DFT results

According to r2SCAN+rVV10, a (010) slab of honeycomb lithium iridate (4.2 Å film) has a DOS within ~0.2 eV of EF of 0.648 states/eV per atom.